Q: What does r2SCAN give for Ga7La3Ni4 (C2/m)?
A: The unscreened Drude plasma energy is 3.07 eV, the minimum unscreened plasma energy over polarizations is 2.30 eV, the lowest-energy plasmon is 13.69 eV, the quasi-static Q_LSPR (−ε1/ε2) at 633 nm is 0.29, the opaque-surface solar absorptance α_sol is 38 % and the visible light transmittance of a 10 nm film is 24 %.

Task: estimate the r2SCAN result for AgAuBaIn (R3m).
Answer: unscreened Drude plasma energy 4.92 eV, minimum unscreened plasma energy over polarizations 2.12 eV, lowest-energy plasmon 7.79 eV, quasi-static Q_LSPR (−ε1/ε2) at 633 nm 0.92, opaque-surface solar absorptance α_sol 38 % and visible light transmittance of a 10 nm film 50 %

Q: What does r2SCAN+rVV10 give for Ba2CuNRu (P4/mmm)?
A: The unscreened Drude plasma energy is 4.10 eV, the minimum unscreened plasma energy over polarizations is 2.48 eV, the lowest-energy plasmon is 7.64 eV, the interband absorption edge is 0.61 eV, the quasi-static Q_LSPR (−ε1/ε2) at 633 nm is 0.25 and the opaque-surface solar absorptance α_sol is 47 %.

Task: estimate the r2SCAN result for In5La3Pd (P-62m).
Answer: unscreened Drude plasma energy 2.15 eV, minimum unscreened plasma energy over polarizations 2.10 eV, lowest-energy plasmon 11.96 eV, quasi-static Q_LSPR (−ε1/ε2) at 633 nm 0.08, opaque-surface solar absorptance α_sol 44 % and visible light transmittance of a 10 nm film 21 %

Q: What does r2SCAN give for Ca4Pt3Ge (Pmm2)?
A: The unscreened Drude plasma energy is 3.26 eV, the minimum unscreened plasma energy over polarizations is 1.54 eV, the lowest-energy plasmon is 11.22 eV, the opaque-surface solar absorptance α_sol is 51 %, the visible light transmittance of a 10 nm film is 36 % and the bandwidth of hyperbolic dispersion is 0.00 eV.

Task: estimate the r2SCAN result for AuC2Cr4Ga (P-6m2).
Answer: unscreened Drude plasma energy 2.23 eV, minimum unscreened plasma energy over polarizations 1.26 eV, lowest-energy plasmon 12.67 eV, quasi-static Q_LSPR (−ε1/ε2) at 633 nm 0.16, opaque-surface solar absorptance α_sol 43 % and visible light transmittance of a 10 nm film 26 %

Q: What does r2SCAN give for HfPd7Ge2 (I4/mmm)?
A: The unscreened Drude plasma energy is 4.17 eV, the minimum unscreened plasma energy over polarizations is 3.47 eV, the opaque-surface solar absorptance α_sol is 45 %, the visible light transmittance of a 10 nm film is 13 %, the bandwidth of hyperbolic dispersion is 0.00 eV and the average interband contribution to Im(ε) in the 800–2500 nm range is 19.

Q: What does r2SCAN give for Fe4RhTi (F-43m)?
A: The unscreened Drude plasma energy is 3.16 eV, the lowest-energy plasmon is 9.43 eV, the quasi-static Q_LSPR (−ε1/ε2) at 633 nm is 0.27, the opaque-surface solar absorptance α_sol is 38 %, the visible light transmittance of a 10 nm film is 19 % and the average interband contribution to Im(ε) in the 800–2500 nm range is 52.

Task: estimate the r2SCAN result for Al3C3Ti (P6_3/mmc).
Answer: unscreened Drude plasma energy 3.74 eV, minimum unscreened plasma energy over polarizations 0.65 eV, lowest-energy plasmon 1.32 eV, interband absorption edge 0.81 eV, spectral width of the transmission window above the plasmon 0.00 eV and opaque-surface solar absorptance α_sol 63 %

Task: estimate the r2SCAN result for Al3Au2La (P6/mmm).
Answer: unscreened Drude plasma energy 5.51 eV, minimum unscreened plasma energy over polarizations 5.25 eV, lowest-energy plasmon 12.85 eV, quasi-static Q_LSPR (−ε1/ε2) at 633 nm 0.10, opaque-surface solar absorptance α_sol 36 % and visible light transmittance of a 10 nm film 19 %

Task: estimate the r2SCAN result for Ge3Ir4La2Pd (P-4m2).
Answer: unscreened Drude plasma energy 2.81 eV, minimum unscreened plasma energy over polarizations 1.59 eV, lowest-energy plasmon 14.74 eV, opaque-surface solar absorptance α_sol 45 %, visible light transmittance of a 10 nm film 25 % and bandwidth of hyperbolic dispersion 0.00 eV

Task: estimate the r2SCAN result for AlCuHf (P-6m2).
Answer: unscreened Drude plasma energy 4.29 eV, minimum unscreened plasma energy over polarizations 4.06 eV, lowest-energy plasmon 15.61 eV, quasi-static Q_LSPR (−ε1/ε2) at 633 nm 0.08, opaque-surface solar absorptance α_sol 47 % and visible light transmittance of a 10 nm film 33 %

Q: What does r2SCAN give for HfIrPt (Cmcm)?
A: The unscreened Drude plasma energy is 4.40 eV, the minimum unscreened plasma energy over polarizations is 3.77 eV, the lowest-energy plasmon is 13.82 eV, the opaque-surface solar absorptance α_sol is 46 %, the visible light transmittance of a 10 nm film is 23 % and the bandwidth of hyperbolic dispersion is 0.00 eV.

Task: estimate the r2SCAN result for Ga4NiRhY2 (Amm2).
Answer: unscreened Drude plasma energy 3.96 eV, minimum unscreened plasma energy over polarizations 3.01 eV, lowest-energy plasmon 14.39 eV, quasi-static Q_LSPR (−ε1/ε2) at 633 nm 0.14, opaque-surface solar absorptance α_sol 43 % and visible light transmittance of a 10 nm film 27 %

Task: estimate the r2SCAN result for Pd2ScZr (Fm-3m).
Answer: unscreened Drude plasma energy 5.42 eV, lowest-energy plasmon 11.19 eV, quasi-static Q_LSPR (−ε1/ε2) at 633 nm 0.82, opaque-surface solar absorptance α_sol 38 %, visible light transmittance of a 10 nm film 55 % and average interband contribution to Im(ε) in the 800–2500 nm range 19

Q: What does r2SCAN give for In5Ga2Sn4 (P2/m)?
A: The unscreened Drude plasma energy is 6.66 eV, the minimum unscreened plasma energy over polarizations is 5.79 eV, the lowest-energy plasmon is 12.15 eV, the quasi-static Q_LSPR (−ε1/ε2) at 633 nm is 2.1, the opaque-surface solar absorptance α_sol is 11 % and the visible light transmittance of a 10 nm film is 11 %.

Task: estimate the r2SCAN result for AlAu2Zn2 (Cmc2_1).
Answer: unscreened Drude plasma energy 5.88 eV, minimum unscreened plasma energy over polarizations 4.29 eV, lowest-energy plasmon 12.85 eV, quasi-static Q_LSPR (−ε1/ε2) at 633 nm 0.58, opaque-surface solar absorptance α_sol 28 % and visible light transmittance of a 10 nm film 22 %

Q: What does r2SCAN give for In3Pd3Zn (R-3m)?
A: The unscreened Drude plasma energy is 7.24 eV, the lowest-energy plasmon is 11.62 eV, the quasi-static Q_LSPR (−ε1/ε2) at 633 nm is 1.6, the opaque-surface solar absorptance α_sol is 26 %, the visible light transmittance of a 10 nm film is 51 % and the bandwidth of hyperbolic dispersion is 0.00 eV.

Task: estimate the r2SCAN result for Pt5Sc (C2/m).
Answer: unscreened Drude plasma energy 3.97 eV, minimum unscreened plasma energy over polarizations 3.39 eV, lowest-energy plasmon 11.84 eV, quasi-static Q_LSPR (−ε1/ε2) at 633 nm 0.12, opaque-surface solar absorptance α_sol 35 % and visible light transmittance of a 10 nm film 17 %

Task: estimate the r2SCAN result for PtZn3 (Pmmn).
Answer: unscreened Drude plasma energy 6.84 eV, minimum unscreened plasma energy over polarizations 5.75 eV, lowest-energy plasmon 14.43 eV, quasi-static Q_LSPR (−ε1/ε2) at 633 nm 1.1, opaque-surface solar absorptance α_sol 29 % and visible light transmittance of a 10 nm film 36 %

Task: estimate the r2SCAN result for CrRhAl5 (P4/mmm).
Answer: unscreened Drude plasma energy 5.02 eV, minimum unscreened plasma energy over polarizations 4.05 eV, lowest-energy plasmon 17.18 eV, opaque-surface solar absorptance α_sol 43 %, visible light transmittance of a 10 nm film 24 % and bandwidth of hyperbolic dispersion 0.00 eV

Task: estimate the r2SCAN result for Ni2IrZn3 (P-3m1).
Answer: unscreened Drude plasma energy 4.70 eV, minimum unscreened plasma energy over polarizations 4.28 eV, lowest-energy plasmon 14.45 eV, quasi-static Q_LSPR (−ε1/ε2) at 633 nm 0.33, opaque-surface solar absorptance α_sol 38 % and visible light transmittance of a 10 nm film 27 %

Q: What does r2SCAN give for Sc4Pd2InGa (R-3m)?
A: The unscreened Drude plasma energy is 4.85 eV, the minimum unscreened plasma energy over polarizations is 4.79 eV, the lowest-energy plasmon is 12.97 eV, the opaque-surface solar absorptance α_sol is 49 %, the visible light transmittance of a 10 nm film is 42 % and the bandwidth of hyperbolic dispersion is 0.00 eV.

Q: What does r2SCAN+rVV10 give for Ca2ScZrBi4 (P2/m)?
A: The unscreened Drude plasma energy is 2.89 eV, the minimum unscreened plasma energy over polarizations is 2.20 eV, the lowest-energy plasmon is 14.47 eV, the opaque-surface solar absorptance α_sol is 57 %, the visible light transmittance of a 10 nm film is 45 % and the bandwidth of hyperbolic dispersion is 0.00 eV.